[hybrid DFT (HSE06)] ordered GeSe0.75S0.25 (#31): calculated minimum direct band gap = 1.08 eV, crystallographic density D_x = 5.09 g/cm³, decomposition energy (negative if stable) = 102 meV/atom
[HSEsol] SrSn3S4 (Pm): calculated minimum direct band gap = 1.03 eV, calculated E_g^SOC = 0.92 eV, crystallographic density D_x = 4.89 g/cm³, decomposition energy (negative if stable) = 33 meV/atom